Computed values

[DFT-PBE] ordered Zr1.5Ti0.5N [No. 38], (010) surface plane, t_film = 3.8 Å: WF = 3.52 eV